| crystal | space group | system | theory | remark | result |
|---|---|---|---|---|---|
| tetragonal AlZn₂AgSe₄ | I-42m | - | DFT (LDA) | - | harmonic average of the effective mass of holes over crystal directions 0.248 m_0 |
| hexagonal Al₂Zr | P6/mmm | - | CHGNet 0.3.0 (machine-learned potential) | - | lowest zone-centre optic mode frequency (negative when imaginary) 80.92 1/cm |
| trigonal AlB₇N₈ | P3m1 | under biaxial strain of -0.5% in the (0001) plane | DFT-r2SCAN | - | cell length a 2.606 Å; c-axis length 17.38 Å; calculated density 3.487 g/cm3; mean nearest-neighbour (NN) spacing 1.574 Å; shortest B–neighbor distance in the first coordination shell 1.532 Å; distance from B to its farthest first-shell neighbor 1.597 Å |
| trigonal Ag₂YLiP₂ | P-3m1 | - | DFT-PBEsol | - | elastic stiffness coefficient c44 33.69 GPa; Hill-averaged Poisson ratio 0.317; longitudinal sound speed in the polycrystalline material 4.792 km/s; polycrystalline shear wave velocity 2.482 km/s; Debye temperature from elastic wave velocities 322.3 K |
| orthorhombic SiSSe | Ima2 | under biaxial strain of -1% in the (010) plane | PET-OMAD-S+D3(BJ) (machine-learned potential) | doubtful: it relaxed to a cell whose proportions differ from the given one's by over 8% | strain-induced change in total energy 0.692 meV per atom; mean in-plane stress (negative in compression) -0.491 GPa |
| CaYSi2 | Amm2 | - | DFT-r2SCAN | - | electronic density of states near the Fermi level (within about 0.2 eV) 0.529 states/eV per atom; Fermi-surface average of vF 3.592 10⁵ m/s; ħω_p (directional average) 3.204 eV; direction-averaged resistivity scaling figure of merit (ρ0λ) 20.75 10⁻¹⁶ Ω m² |
| NaHSe | I4mm | - | TM | doubtful | harmonic average of the effective mass of holes over crystal directions 0.684 m_0 |
| monoclinic BiYNa₂Se₄ | P2/m | - | DFT-r2SCAN | - | formation energy per atom -1.43 eV per atom |
| cubic AlMn | Pm-3m | under biaxial strain of -1% in the (111) plane | SevenNet-l3i5 (machine-learned potential) | - | strain-induced change in total energy 2.098 meV per atom; mean in-plane stress (negative in compression) -2.696 GPa |
| rhombohedral PbSnS₂ | R-3m | - | DFT-HSE06 | - | formation energy per atom -0.46 eV per atom |
| tetragonal AlInMgSe₄ | I-4 | - | HSE06+BSE | - | n at 589 nm including e–h interaction 2.721 |
| WMoSe2S2 | P1 | - | GFN1-xTB (tight binding) | doubtful: it relaxed to a cell whose proportions differ from the given one's by over 8% | electron band mass 1.03 m_0 |